Simulation summary

compound  system  functional  remark  Mo–H bond length of the newly formed bond in the product [Å]
amorphous WO3 with 4.1 OH per nm² (a model of tungsten's native oxide), carrying the product of O-H* + Mo(cht)(CO)3 → O-Mo(CO)3(cht·H)*  reaction Mo(CO)3(cht·H)* + H2 → MoH(CO)3* + cht·H2, 1.46 nm² cell  r²SCAN+rVV10  one patch of a glass that a learned potential made; other bonds change too; the precursor's own reaction is doubtful  1.74
wurtzite CoO(0001) with 5.7 bridging OH per nm² (a model of cobalt's native oxide), carrying the product of MoOF4 → MoOF3* + F*  reaction MoOF3* + H2 → MoHOF2* + HF, 1.40 nm² cell  r²SCAN+rVV10  the precursor's own reaction is doubtful  1.69